ferroelectric o-phase (Pca21) Hf0.5Zr0.5O2 (001) layer between two grounded W (110) contacts, 8 cation planes thick, ordered alloy, bcc W strained to fit the film, abrupt single-domain model, polarization counted from cubic fluorite, with 1/6 O removed for each outermost cation at its top interface
functional: LDA on r2SCAN+rVV10 geometries
remark: not checked against measurements
difference in average electron barrier height of the two interfaces (polarization up minus down): -0.05 eV
areal energy difference ΔE/A (polarised up minus polarised down): 0.09 J m-2

ferroelectric o-phase (Pca21) Hf0.5Zr0.5O2 (001) layer between two grounded Mo (110) contacts, 8 cation planes thick, ordered alloy, bcc Mo strained to fit the film, abrupt single-domain model, polarization counted from cubic fluorite, with La in place of all the outermost cations and 1/2 O removed for each outermost cation at its top interface
functional: RPBE on r2SCAN+rVV10 geometries
remark: not checked against measurements
difference in average electron barrier height of the two interfaces (polarization up minus down): -0.29 eV
areal energy difference ΔE/A (polarised up minus polarised down): -0.30 J m-2